Computed values

- interstitial Cl in amorphous In-Zn oxide (In:Zn = 1:3), charge -1, as a chloride ion, with Cl bonded to Zn at 2.36 Å, Zn at 2.67 Å, Zn at 2.71 Å, Zn at 2.77 Å: r2SCAN (remark: a learned potential made the glass; a lower form exists) wavenumber of the highest harmonic normal mode of the defect in a frozen host 236 cm⁻¹, q_Bader of that Cl -0.69 e
- fluorine interstitial defect in amorphous In-Ga-Zn oxide of metal composition In:Ga:Zn = 1:4:1, defect charge -1, fluoride anion with Ga–F and In–F bonds of 1.90 and 2.19 Å, respectively: r2SCAN (remark: a learned potential made the glass) wavenumber of the highest harmonic normal mode of the defect in a frozen host 440 cm⁻¹, q_Bader of that F -0.78 e
- single absorbed water molecule (intact H₂O or 2 OH) in bulk amorphous In-Ga oxide, In:Ga = 1:5, charge 0, as two hydroxyls, with O bonded to Ga at 1.97 Å, Ga at 2.12 Å, and O bonded to Ga at 1.93 Å, In at 2.17 Å: r2SCAN (remark: a learned potential made the glass) wavenumber of the highest harmonic normal mode of the defect in a frozen host 3634 cm⁻¹, average net Bader charge on that O -1.30 e
- oxygen interstitial defect in amorphous In-Ga-Zn oxide of metal composition In:Ga:Zn = 1:1:2, charge -2, as an oxide ion, with O bonded to Ga at 1.96 Å, Ga at 1.97 Å, Zn at 2.01 Å, Zn at 2.23 Å: r2SCAN (remark: a learned potential made the glass) wavenumber of the highest harmonic normal mode of the defect in a frozen host 552 cm⁻¹, q_Bader of that O -1.33 e
- oxygen interstitial defect in amorphous In-Ga-Zn oxide of metal composition In:Ga:Zn = 10:1:1, charge -2, as an oxide ion, with O bonded to Zn at 2.04 Å, In at 2.16 Å, In at 2.30 Å, In at 2.40 Å: r2SCAN (remark: a learned potential made the glass) wavenumber of the highest harmonic normal mode of the defect in a frozen host 438 cm⁻¹, q_Bader of that O -1.29 e
- interstitial F in amorphous In-Ga-Zn oxide (In:Ga:Zn = 2:1:3), charge -1, as a fluoride ion, with F bonded to Zn at 2.06 Å, Zn at 2.06 Å: r2SCAN (remark: a learned potential made the glass) wavenumber of the highest harmonic normal mode of the defect in a frozen host 335 cm⁻¹, q_Bader of that F -0.81 e
- O interstitial in an amorphous In-Zn mixed oxide (In:Zn = 5:1 by moles of metal), charge -2, as an oxide ion, with O bonded to In at 2.12 Å, In at 2.15 Å, In at 2.21 Å, Zn at 2.46 Å, In at 2.48 Å: r2SCAN (remark: a learned potential made the glass) wavenumber of the highest harmonic normal mode of the defect in a frozen host 514 cm⁻¹, q_Bader of that O -1.29 e